1. hexagonal HgTaSe$_{2}$ [P-6m2]: r²SCAN+rVV10 theoretical electronic band gap E$_{g}$ with SOC included 0.00 eV
2. tetragonal V$_{4}$MoIr$_{5}$ [P4/mmm]: r2SCAN reflectivity at 450 nm 64 %, reflectivity at 550 nm 61 %, reflectivity at 633 nm 60 %, reflectivity at 650 nm 60 %
3. hexagonal Mg$_{3}$Au [P6$_{3}$/mmc]: r2SCAN mean Mg Bader volume 7.8 Å^3, mean Au Bader volume 56.7 Å^3
4. tetragonal Sc$_{5}$CoPt$_{2}$In$_{2}$ [P4/mbm]: r2SCAN magnetic moment per atom 0.0 μB/atom
5. β-quartz GeO$_{2}$: r2SCAN abs(C$_{Q}$) for O 8.72 MHz, highest nuclear quadrupole resonance frequency of oxygen 2.59 MHz
6. Y2InSn [P4/mmm]: r2SCAN cell volume per atom 26 Å³ per atom
7. monoclinic K$_{2}$CrSb$_{2}$S$_{6}$ [C2/m]: r²SCAN+rVV10 saturation magnetization 0.094 T, spin polarization P at the Fermi energy 51 %
8. orthorhombic BiF$_{3}$: r2SCAN incompressibility 62 GPa